| compound | space group | system | method | remark | Ge impurity formation energy, referenced to bulk Ge and bulk Mo [eV] |
|---|---|---|---|---|---|
| Mo2C | Pbcn | Ge_{Mo} | RPBE on r²SCAN geometries | not checked against measurements | 2.83 |